DFT results

Task: estimate the r2SCAN meta-GGA result for tetragonal BeGeMgP4Pb (space group #82).
Answer: conduction-band effective mass 0.34 m_e